{"formula": "calcite-type CrBO3", "xc": "r2SCAN+U", "formation energy from the elements [eV/atom]": -2.55}
{"formula": "La6Co11Ga3", "sg": "I-42m", "xc": "r2SCAN+rVV10", "formation energy from the elements [eV/atom]": -0.19}
{"formula": "K3SbS3", "sg": "P213", "xc": "r2SCAN+rVV10", "formation energy from the elements [eV/atom]": -1.18}
{"formula": "SnSb2O6(OH)2", "sg": "C2/m", "xc": "r2SCAN+rVV10", "formation energy from the elements [eV/atom]": -1.46}
{"formula": "Ca6C32F7", "sg": "R3", "xc": "DFT (r2SCAN)", "formation energy from the elements [eV/atom]": -0.96}
{"formula": "NbOF3", "sg": "Imm2", "xc": "r2SCAN+rVV10", "formation energy from the elements [eV/atom]": -3.22}
{"formula": "Fe15Cu5Al9", "sg": "Cmmm", "xc": "DFT (r2SCAN)", "formation energy from the elements [eV/atom]": -0.14}
{"formula": "Ag2GeS3", "sg": "Cc", "xc": "r2SCAN+rVV10", "formation energy from the elements [eV/atom]": -0.29, "measured": "Ag2GeS3 (Cmc21): formation enthalpy -198 kJ/mol (298 K, EMF)"}
{"formula": "Ba3ScRuSbO4", "sg": "P4/nmm", "xc": "r2SCAN+rVV10", "formation energy from the elements [eV/atom]": -2.57}
{"formula": "Sr2PtGa3", "sg": "P-6m2", "xc": "DFT (r2SCAN)", "formation energy from the elements [eV/atom]": -0.74}
{"formula": "ordered HgSe0.8S0.2", "sg": "R3m", "xc": "r2SCAN+rVV10", "formation energy from the elements [eV/atom]": -0.22}
{"formula": "CsYTi2O6", "sg": "P4/mmm", "xc": "r2SCAN+rVV10", "formation energy from the elements [eV/atom]": -3.36}
{"formula": "Ga2AlN3", "sg": "I-4m2", "xc": "DFT (r2SCAN)", "formation energy from the elements [eV/atom]": -0.95}
{"formula": "ZnGeTe2", "sg": "P3m1", "xc": "r2SCAN+rVV10", "formation energy from the elements [eV/atom]": -0.26}
{"formula": "Lu15W8MoO48", "sg": "P1", "xc": "DFT (r2SCAN)", "formation energy from the elements [eV/atom]": -3.20}
{"formula": "CsNaSr6Nb16O32", "sg": "Pm", "xc": "DFT (r2SCAN)", "formation energy from the elements [eV/atom]": -2.80}
{"formula": "Ni6Si2B", "sg": "P-62m", "xc": "DFT (r2SCAN)", "formation energy from the elements [eV/atom]": -0.47}
{"formula": "Ti16Ge8O47Se", "sg": "P1", "xc": "HSEsol", "formation energy from the elements [eV/atom]": -2.64}
{"formula": "NaBa31Ti7PN32", "sg": "P1", "xc": "r2SCANh", "formation energy from the elements [eV/atom]": -0.99}
{"formula": "Fe4Pd5B", "sg": "P1", "xc": "DFT (r2SCAN)", "formation energy from the elements [eV/atom]": -0.04}
{"formula": "Mg11Al6Ti6O32", "sg": "R32", "xc": "hybrid DFT (HSE06)", "formation energy from the elements [eV/atom]": -3.05}
{"formula": "TaPt", "sg": "P4/mmm", "xc": "DFT (r2SCAN)", "formation energy from the elements [eV/atom]": -0.69}
{"formula": "Mg6Ni3CdZn2Sb3Te6", "sg": "P3m1", "xc": "r2SCAN+rVV10", "formation energy from the elements [eV/atom]": -0.64}
{"formula": "Ho7FeI12", "sg": "R-3", "xc": "r2SCAN+rVV10", "formation energy from the elements [eV/atom]": -1.35}